DFT results

| formula | system | theory | remark | log10 of the thermal desorption rate constant k_des in s⁻¹ at 200 °C | log10 of the thermal desorption rate constant k_des in s⁻¹ at 300 °C | log10 of the thermal desorption rate constant k_des in s⁻¹ at 400 °C |
|---|---|---|---|---|---|---|
| adsorbed Al(iPr-amd)(C2H5)2 on Ni2Al3(10-11) with Al termination | iPr-amd: N,N'-diisopropylacetamidinate | detailed balance with unit sticking on optB88-vdW//rev-vdW-DF2 | the same calculation in rev-vdW-DF2 missed its lab check on binding energies; some starts fell apart, so it may be short-lived | 2.4 | 6.0 | 8.4 |